Compound, Symmetry, Functional, Minimum optical phonon frequency ω_min at the Γ point (imaginary modes negative) [cm⁻¹]
Co3Pd2, C2/m, SevenNet-0 (machine-learned potential), 106.7